Computed values

| crystal | symmetry | system | theory | remark | result |
|---|---|---|---|---|---|
| Ti2CN | I41/amd, tetragonal | Ge diffusion by exchange with a vacancy, ordered-alloy cell, substitutional defect at Ti as a complex with a Ti monovacancy | r2SCAN meta-GGA | - | net atomic charge of Ge from Bader analysis, lowest-energy state 1.69 e; local magnetic moment on Ge in the most stable configuration 0 Bohr magnetons; ground-state relaxation volume -0.5 Å3; shortest Ge-C distance in the lowest-energy state 1.98 Å; shortest Ge-N distance in the lowest-energy state 2.16 Å |
| diamond-cubic germanium | Fd-3m, cubic | Ga_Ge–F_i pair, defect charge 0, lattice constants taken from experiment | r2SCAN meta-GGA | - | q_Bader(Ge) averaged over 2 atoms 4.4 Å from the defect center -0.01 e |
| hexagonal La2O3 | P-3m1 | F on O's site next to Ge on La's site, charge +2, on the O site with 6 La at 2.73 Å, atom: Ge with 4 O at 1.78 to 1.81 Å, part of the defect | r2SCAN meta-GGA | - | ground-state Bader charge of Ge 2.37 e |
| alpha-quartz GeO2 | P3121 | Y on Ge's site next to a vacancy of O, charge +1 | r2SCAN meta-GGA | - | Bader partial charge q on one germanium atom lying 5.1 Å from the defect center 2.49 e; Bader partial charge q on one germanium atom lying 5.3 Å from the defect center 2.49 e; Bader partial charge q on one oxygen atom lying 6.6 Å from the defect center -1.23 e |
| Ge at an Ta site in a-Ta50C25N25 | - | mean of the per-site values | r2SCAN meta-GGA | a learned potential made the glass | electrons lost by Ge according to Bader charge analysis 0.02 e; Bader atomic volume of Ge 16.5 Å3; atomic magnetic moment of Ge 0 Bohr magnetons; distance from Ge to its nearest neighbor 2.06 Å |
| beta-gallium oxide | C2/m, monoclinic | Ge_Ga–Mg_Ga pair, charge 0, on the Ga site with 4 O at 1.84 to 1.87 Å and the Ga site with 6 O at 1.94 to 2.07 Å, atom: Ge with 4 O at 1.74 to 1.79 Å, part of the defect | r2SCAN meta-GGA | - | ground-state Bader charge of Ge 2.44 e |
| W2C | P-31m | Ge migration by the vacancy mechanism, on W's site, paired with a vacancy of W | r2SCAN meta-GGA | - | net atomic charge of Ge from Bader analysis, lowest-energy state 0.33 e; local magnetic moment on Ge in the most stable configuration 0 Bohr magnetons; ground-state relaxation volume -1.8 Å3; shortest Ge-C distance in the lowest-energy state 1.99 Å; shortest Ge-W distance in the lowest-energy state 2.50 Å |
| RuSi | Pm-3m | Ge migration by the vacancy mechanism, on Ru's site, paired with a vacancy of Ru | r2SCAN meta-GGA | - | net atomic charge of Ge from Bader analysis, lowest-energy state -0.07 e; local magnetic moment on Ge in the most stable configuration 0 Bohr magnetons; ground-state relaxation volume 0.5 Å3; shortest Ge-Si distance in the lowest-energy state 2.54 Å; shortest Ge-Ru distance in the lowest-energy state 2.69 Å |
| Ge on Ir's site in amorphous Ir45Ta55 | - | mean over sites | r2SCAN meta-GGA | a learned potential made the glass | electrons lost by Ge according to Bader charge analysis -0.30 e; Bader atomic volume of Ge 15.4 Å3; atomic magnetic moment of Ge 0 Bohr magnetons; distance from Ge to its nearest neighbor 2.53 Å |
| an extra Ge atom in amorphous SiO2 with one OH group to six Si | - | charge +1, mean over cells' lowest sites | r2SCAN meta-GGA | the glass is a bond-switching model | electrons lost by Ge according to Bader charge analysis 0.81 e; total magnetic moment 1 Bohr magnetons |
| Ta5N6 | P63/mcm, hexagonal | Ge_Ta, most stable of the symmetry-inequivalent sites | r2SCAN meta-GGA | - | QTAIM atomic charge q(Ge) 1.84 e; Ge magnetic moment 0 Bohr magnetons; Ω_rel -0.2 Å3; shortest Ge-N interatomic distance 2.07 Å |
| Ta2C (tantalum hemicarbide) | P-3m1, trigonal | Ge interstitial migration | r2SCAN meta-GGA | - | net atomic charge of Ge from Bader analysis, lowest-energy state -1.00 e; local magnetic moment on Ge in the most stable configuration 0 Bohr magnetons; ground-state relaxation volume 16.1 Å3; shortest Ge-Ta distance in the lowest-energy state 2.35 Å; shortest Ge-C distance in the lowest-energy state 2.57 Å |
| MoP (molybdenum phosphide) | P-6m2, hexagonal | Ge interstitial migration | r2SCAN meta-GGA | - | net atomic charge of Ge from Bader analysis, lowest-energy state -0.24 e; local magnetic moment on Ge in the most stable configuration 0 Bohr magnetons; ground-state relaxation volume 20.7 Å3; shortest Ge-P distance in the lowest-energy state 2.47 Å; shortest Ge-Mo distance in the lowest-energy state 2.49 Å |